CuAu-type NiPt; EAM (force field); volume: 12.6 Å³ per atom